First-principles data

PET-OMat-S (machine-learned potential) run on Zr2AgCuSi4 (space group P-4m2), +0.5% uniaxial strain along [110] finished: mean atomic volume = 16 A^3/atom